DFT results

Compound & Symmetry & Case & Method & Remark & Result \\
\hline
dried amorphous SiO2 substrate with exposed, strained silicon sites and 1.4 × 10¹⁴ free OH groups per cm² & - & Cl atom (in AlCl2; bonded to Al) of reacted AlCl3 (split into AlCl2 (on O) and Cl (on Si)), surface coverage 0.69 nm⁻² & r2SCAN ΔSCF on r2SCAN+rVV10 geometries & its lab check passed, but had no case like this; one small patch, and a learned potential made the glass; the surface is metastable, as it has a lower form; other products may be lower & EB(Cl 2p3/2) (adsorbate-free surface E_vac = 0, calibrated to one experimental line) 204.62 eV \\
LiNbO3 & R3c, no. 161 & LiNbO3-type crystal, [2-1-13] tensile test, cell otherwise free to relax & RPBE & the same calculation in r2SCAN missed its lab check & theoretical tensile strength, taken at the first true-stress peak 4.14 GPa \\
Mo(110), with half a layer of O in threefold hollows (2×1) versus amorphous SiO2 with 4.1 OH per nm² & - & initial uptake of HfCl4 with no inhibitor, p_precursor = 10 Pa & transition-state theory on r2SCAN+rVV10 (no better than guessing on published processes) & this method missed its lab check on sticking probabilities; first steps on ideal surfaces, not a film's selectivity; one patch of a glass that a learned potential made; the slab has a lower form; this approach missed its lab check on selectivity; uptake on O-covered Mo may be too high & log10 of the uptake rate on O-covered Mo over that on SiO2 (150 °C) 0.0; log10 of the uptake rate on O-covered Mo over that on SiO2 (250 °C) 0.0; log10 of the uptake rate on O-covered Mo over that on SiO2 (350 °C) 0.0 \\
adsorbate-free Cu(100) surface & - & ordered monolayer of the thiol C6H6S (R-SH → RS* + ½ H2, R = phenyl), 3.94 molecules/nm², 2 per cell & rev-vdW-DF2 & without the metal adatoms that real thiolates bind & avg. no. of bonds to substrate 4 per molecule; average S–Cu bond length (molecule–surface) 2.34 Å \\
gaseous FeCpH(CO) & - & name: carbonyl(cyclopentadienyl)hydridoiron & PBE0-D3(BJ)//ωB97X-D3(BJ) & the singlet is spin-contaminated, so the true gap may differ much & electronic energy difference (singlet minus triplet) 0.41 eV \\
amorphous phase of In-Ga-Zn-O with 1:2:1 cation stoichiometry & - & O atom (of a hydroxyl; neighbours Ga at 2.05 Å (which has 5 O), Ga at 2.20 Å (4 O), In at 2.40 Å (7 O); H at 0.984 Å; 0.98 Å from the defect) at interstitial H (charge -1; as a hydroxyl; nearest metals Ga at 2.5 Å, Ga at 2.6 Å, Ga at 2.6 Å, Ga at 2.6 Å and In at 2.6 Å) & r²SCAN & not checked against measurements; a learned potential made the glass; metals trap two of the electrons, and in HSE06 such forms are almost never as stable as charge +1; without the cell's charged background, about 0.2 eV higher per unit of positive charge; with the core hole its sign may differ & initial-state chemical shift of the O 1s binding energy from its mean in the defect-free film -0.02 eV; initial-state ΔBE(O 1s) vs. the same atom without the defect 0.20 eV \\
V_O–2H complex near the interface of a-HfO2 on a-InGaZn4O7 & - & at a depth of 0.9 Å in amorphous InGaZn4O7 from interface 2 & HSE06 & one site in one model; a nearby site is lower; a lower state of another sort isn't counted; a lower structure may be missing; the passivant doesn't stay bonded at the defect; not checked against measurements & Eb (positive = bound) vs. 2 isolated interstitial H atoms 5.8 Å into a-InGaZn4O7, EF at the VBM of a-InGaZn4O7 0.83 eV \\
isolated neutral As–Mo atom pair & - & head-on impact, CM-frame energies, lowest electronic state obtained & scalar-relativistic MP2 & not checked against measurements; less sure, as one determinant describes the pair poorly & r_min(E = 100 eV) 1.107 Å \\
OH⁻-mediated Sn–O bond scission in the SnO2 model cluster Sn(OH)2F-OSn(OH)3 in water & - & 3 additional explicit water molecules, 1 M etchant, hydrolysis & B3LYP-D4/C-PCM & this method missed its lab check; the metal has fewer neighbors than in many solids, so may react far more easily than its film; the metal may hold too few waters; ωB97M-V's barriers on metals are below measured ones; forms with a further bridge, which can be much lower, were left out & free energy rise between the two structures that determine the ωB97M-V barrier (25 °C) 46.6 kJ/mol \\
otherwise clean Si(001)-(2×1) surface & - & band of the bend of GeH bonded to Ge and two Si (2 modes per cell) at the reacting site before the step Cl* + H* → HCl(g) (at the two atoms of one dimer (Ge-Cl and Ge-H)), cell covering 2.4 square nanometres & PBEsol & - & ω_harm (intensity-weighted mean) 539 cm-1 \\
gas-phase ion-pair formation e⁻ + Pt(MeCp)Me2 → PtMe2⁺ + MeCp⁻ + e⁻ & - & - & PBE0-D3(BJ)//ωB97X-D3(BJ) & not checked against measurements & thermodynamic threshold energy at 0 K 9.05 eV \\
isolated neutral K–Ge atom pair & - & Ge → K (at rest), vs. E_lab, classical scattering on the repulsive part of V(r), lowest state found & scalar-relativistic r2SCAN & not checked against measurements & Sn at 286 eV 495 eV Å²; Sn at 857 eV 851 eV Å²; Sn at 2858 eV 1400 eV Å²; Sn at 8573 eV 2070 eV Å² \\